First-principles data

Q: What does B2GP-PLYP-D3(BJ)//ωB97X-D3(BJ) give for the gas-phase dissociative electron attachment e⁻ + BH2(OH) → BH2 + OH⁻ (remark: not checked against measurements)?
A: The thermodynamic threshold energy at 0 K is 4.67 eV.

Q: What does HSE06+rVV10 on r2SCAN+rVV10 geometries give for one Cr atom on a free-standing 1H-MoSe2 monolayer with a top-bottom Se vacancy pair at the closest possible separation (remark: not checked against measurements; assumes that the spin changes freely)?
A: The through-plane migration barrier across the sheet from the landing site is 3.00 eV.

Q: What does PBEsol on r2SCAN geometries give for In on Cu's site at the intrinsic stacking fault on (111) in Cu (Fm-3m) (remark: not checked against measurements)?
A: The E_seg at the site nearest the fault plane, negative for binding is -0.073 eV.

Q: What does rev-vdW-DF2 give for solid Ru(C5H4F)2 (C5H4F has SMILES Fc1cc[cH-]c1) (molecular crystal, P21/c symmetry, primitive-cell Z = 4, hypothetical structure with the Fe analogue as template)?
A: The D_calc is 2.205 g/cm³, the lattice repeat distance along the unique axis is 10.555 angstrom and the lowest zone-center optical phonon frequency is 35 cm^-1.

Task: estimate the RPBE molecular dynamics result for one impact of a neutral 25 eV Ar atom on m-HfO2(-111) fluorinated to 18.3 F atoms/nm² (incident along the normal, aimed at a point 0.1 Å from the highest atom, which is F, on a line that passes 0.08 Å from F 1.8 Å above the top and 0.69 Å from Hf at the top, slab at 0 K) (remark: not checked against measurements; the slab relaxed to another structure in this functional; one trajectory, not a mean).
Answer: reflected Ar kinetic energy 0.58 eV and Ar energy retention on reflection 2.3 %

Q: What does LAK on r2SCAN geometries give for an O atom (neighbours In at 2.13 Å (which has 4 O), In at 2.13 Å (5 O), Zn at 2.17 Å (4 O), In at 2.27 Å (5 O); 2.28 Å from the defect) at an O vacancy (charge +2; the missing O was bonded to 3 In and 1 Ga; nearest metals In at 2.4 Å, In at 2.6 Å, Ga at 2.7 Å, In at 3.0 Å and Zn at 3.6 Å) in a-InGaZnO4 at a low density of 4.75 g/cm³ (remark: such values missed their lab check; a learned potential made the glass; the structure isn't a minimum in HSE06; includes a lasting rearrangement of the glass)?
A: The ¹⁷O quadrupole coupling constant (C_Q) is 2.50 MHz and the electric field gradient asymmetry parameter is 0.72.

Q: What does r2SCAN give for Cl at a vacancy trap on the Si sublattice of nickel monosilicide (Pnma) (Cl in 6-fold Ni coordination)?
A: The partial charge on chlorine from Bader analysis is -0.55 e and the V_Bader(Cl) is 15.2 Å³.

Q: What does transition-state theory on r2SCAN+rVV10 give for the reaction O-H* + MoOCl4 → O-MoOCl3* + HCl at a full inhibitor layer of (dimethylamino)trimethylsilane (bound by SiMe3(NMe2) + H* → SiC3H9* + C2H7N; 2.8 per nm²) on amorphous SiO2 with 4.1 OH/nm² (supercell area 1.45 nm², p_gas = 10 Pa) (remark: not checked against measurements; one patch of a glass that a learned potential made; the slab has a lower form; with estimated vibrations)?
A: The log10 of the net rate per site in s⁻¹ at 250 °C, for this reaction in the absence of competing ones is -17.6, the log10 of the net rate per site in s⁻¹ at 400 °C, for this reaction in the absence of competing ones is -13.9 and the log10 of the net rate per site in s⁻¹ at 550 °C, for this reaction in the absence of competing ones is -11.5.

Task: estimate the rev-vdW-DF2//r2SCAN+rVV10 result for the reaction Zn(NH2)* + F* + NH3(g) → Zn(NH2)2* + HF(g) at a top Zn atom (originally bonded to 4 F and 1 O) on (10-10) surface of fluorinated wurtzite-type ZnO, 11.9 F atoms/nm² (periodic surface cell, 1.34 nm² in area) (remark: not checked against measurements; the surface is metastable, as it has a lower form).
Answer: energy of reaction for ligand uptake 0.26 eV

Task: estimate the rev-vdW-DF2 result for the reaction Sc(cyclo[CCHCHCHCH])* → Sc* + cyclo[CCHCHCHCH]* on Al/Sc-terminated Al3Sc(111) precovered with 13.8 Al per nm² (slab area 1.16 × 10⁻¹⁴ cm² per cell) (remark: this method missed its lab check on clean surfaces' barriers; the surface itself rearranges; DFT didn't follow the whole path).
Answer: transition-state energy relative to the adsorbed reactant 2.41 eV

Task: estimate the ωB97M-V//r2SCAN+rVV10 with a CCSD(T) cluster correction result for the reaction Si-H* + AsH3 → Si-AsH2* + H2 on H/Si(110) (1 H on each first-layer Si) (1.25 nm² of surface per supercell) (remark: r2SCAN+rVV10 missed its lab check on barriers).
Answer: transition-state energy relative to the separated reactants 2.24 eV

Q: What does HSE06 give for wurtzite AlN co-doped with Mg (25% of cation sites) and Zr (25% of cation sites) (unstressed, disorder represented by a single Al24Mg12Zr12N48 quasirandom cell) (remark: the same calculation in r2SCAN+rVV10 missed its lab check)?
A: The basal-plane high-frequency permittivity ε∞,11, 3 ∥ c is 4.96 and the ion-clamped dielectric constant parallel to c is 5.19.

Q: What does PBEsol ΔSCF on r2SCAN+rVV10 geometries give for an N atom (bonded to 2 C and Si, and to Ga of the surface) of intact adsorbed SiMe3(NMe2) on bare, unpassivated (110) GaAs (adsorbed at a surface density of 0.74 × 10¹⁴ per cm²) (remark: not checked against measurements)?
A: The N 1s core-level shift relative to N bonded to 2 C and one Si in gas-phase SiMe3(NMe2) is 0.63 eV.

Task: estimate the transition-state theory on RPBE with r2SCAN+rVV10's prefactor result for Ru_1 on Pt(111) (remark: the same calculation in r2SCAN+rVV10 missed its lab check on barriers).
Answer: single-path hopping rate in the most favorable direction at 25 °C 2e+08 s⁻¹, single-path hopping rate in the most favorable direction at 100 °C 1.4e+09 s⁻¹, single-path hopping rate in the most favorable direction at 250 °C 1.2e+10 s⁻¹ and single-path hopping rate in the most favorable direction at 400 °C 4.1e+10 s⁻¹

Task: estimate the B2GP-PLYP-D3(BJ)//ωB97X-D3(BJ) result for the gas-phase dissociation Zn(EtCp) → Zn + EtCp (remark: not checked against measurements).
Answer: BDE(0 K) 0.65 eV

Task: estimate the rev-vdW-DF2 result for the reaction Ta(NH3)Cl3* → Ta(NH3)Cl2* + Cl* on N-terminated ε-TaN(10-11).
Answer: breaking Ta-Cl bond distance at the TS 3.07 angstrom, imaginary frequency of the transition state (magnitude, rigid slab) 42 cm^-1, net adsorbate charge at the transition state from Bader analysis -0.05 e and zero-point energy correction to the forward activation energy 0.00 eV

Q: What does RPBE//rev-vdW-DF2 give for a (110)-oriented surface of rhodium silicide (Pnma) (outer planes as cut: Si/Rh2/Si/Si at depths of 0.0/0.5/1.0/1.4 Å, axes: 5.6 × 3.1 × 6.4 Å) (remark: not checked against measurements)?
A: The workfunction is 4.49 eV.

Task: estimate the RPBE//rev-vdW-DF2 result for the reaction NbBr5* + H* → NbBr4* + HBr* on Si-terminated NbSi2(10-12) (remark: this method puts whole depositions too far uphill).
Answer: ΔE of reaction with adsorbates at infinite separation 0.50 eV

Task: estimate the r2SCAN ΔSCF on r2SCAN+rVV10 geometries result for a surface Ti atom (bonded to 5 N, and to N of the adsorbate; 0.2 Å above the adsorbate-free surface's top heavy atom) beside the adsorbed product of the step Hf(NEtMe)4 → Hf(NEtMe)3* + NEtMe* on bare, unpassivated (100) TiN (adsorbed at a surface density of 0.86 × 10¹⁴ per cm²) (remark: its lab check passed, but had no case like this; the product may have lower forms).
Answer: ΔEB(Ti 2p3/2) relative to the substrate line 0.52 eV, initial-state Ti 2p3/2 chemical shift referenced to the substrate signal 0.53 eV and final-state relaxation term in BE(Ti 2p3/2) − BE(substrate Ti 2p3/2) -0.01 eV

Q: What does r2SCAN+rVV10 give for a full inhibitor layer of hexamethyldisilazane (bound by SiMe3(NHSiMe3) → Si2C6H18N* + ½ H2) on clean ruthenium (0001) surface (1.57 nm² supercell, coverage of 1.9 molecules/nm²)?
A: The average length of the Si–Ru bonds anchoring the molecules to the surface is 3.03 angstrom, the average length of the C–Ru bonds anchoring the molecules to the surface is 2.27 angstrom, the average length of the N–Ru bonds anchoring the molecules to the surface is 2.41 angstrom, the average Bader partial charge of the largest surface-bound fragment of a molecule is -0.37 e and the change in surface dipole moment per simulation cell from the uninhibited surface (positive when its positive end faces outward) is 1.28 e Å.

Q: What does B2GP-PLYP-D3(BJ)//ωB97X-D3(BJ) give for the gas-phase reaction e + WCl5(SH) → WCl4(SH)⁺ + Cl + 2e with rearrangement of the fragment ion (remark: not checked against measurements)?
A: The thermodynamic threshold energy at 0 K is 9.73 eV.

Q: What does ωB97M-V/SMD//B3LYP-D4 give for the aqueous cleavage of the Ge-Ge bond of GeH(OH)2-GeH3 (a cluster model of germanium) by water (3 further explicit waters, in pure water, an alternative to the lowest path found, associative path) (remark: this method missed its lab check; ωB97M-V's barriers for Ge and SiGe are far above those from measured etch rates)?
A: The activation free energy at 25 °C (largest rise from the reactants or any earlier minimum) is 147.6 kJ mol⁻¹.

Task: estimate the r2SCAN + defect scattering theory result for an interstitial oxygen atom in titanium disilicide (Fddd) (cell axes in order of increasing length a, b, c) (remark: not checked against measurements).
Answer: direction-averaged residual resistivity per atomic percent in the dilute limit 15.4 μΩ cm per at.%, residual resistivity increase per at.% of defects along [100], dilute limit 16.2 μΩ cm per at.%, dilute-limit defect resistivity per at.% for current along b 17.2 μΩ cm per at.% and specific residual resistivity along the c axis (dilute limit) 12.9 μΩ cm per at.%

Q: What does r2SCAN give for an O atom (bonded to 2 In and 2 Zn; 3.88 Å from the defect) at interstitial H (charge -1; as a hydroxyl; nearest metals Zn at 2.4 Å, Zn at 2.5 Å, In at 2.6 Å, In at 2.6 Å and In at 2.8 Å) in In-Zn-O in the amorphous phase (In:Zn at. ratio 1:2) (remark: such values missed their lab check; a learned potential made the glass; it may ionize in a larger cell; metals trap two of the electrons, and in HSE06 such forms are almost never as stable as charge +1; includes a lasting rearrangement of the glass)?
A: The ¹⁷O quadrupole coupling constant (C_Q) is -1.19 MHz and the electric field gradient asymmetry parameter is 0.69.